DFT results

[HSE06 on r2SCAN geometries] a-InGaZnO4, O atom (bonded to 1 In and 2 Ga; 2.89 Å from the defect) at interstitial H (charge -1; as a hydroxyl; nearest metals Ga at 2.5 Å, Ga at 2.7 Å, In at 2.8 Å, Ga at 3.2 Å and Zn at 3.2 Å) (remark: such values missed their lab check; a learned potential made the glass; it may ionize in a larger cell; metals trap two of the electrons, and in HSE06 such forms are almost never as stable as charge +1; includes a lasting rearrangement of the glass): C_Q(¹⁷O) = 6.26 MHz